TiCl2 (space group Fmm2)
functional: HSE06+D3
remark: doubtful
hole mass (harmonic mean over directions): 0.658 m_e

CoIn$_2$S$_4$ (space group I$\bar{4}$, no. 82)
functional: r2SCAN
net magnetic moment: 0.43 μB/atom